First-principles data

W₃NbS₆Se₂ (P3m1) | GFN1-xTB (tight binding) | lowest optical phonon frequency at Γ (imaginary shown as negative): 10.77 cm⁻¹
MnFeB₈ (P2/m) | PBE (remark: doubtful: it includes the strain energy of another functional's geometry) | E_f: -0.22 eV/atom
Hf₂TaCN₂ (Pm), on the lattice of Hf2ZrCN2 | PBE | N(E) within ~0.4 eV of EF: 0.290 states/eV per atom
CaLa₂Sc (P3̄m1) | PET-OMAD-S (machine-learned potential) | average volume per atom: 33.0 A^3/atom